formula  symmetry  system  method  net moment [μB per atom]
FeHgO  C2/m  spins alternating (010) planes  vdW-DF-C09  0.00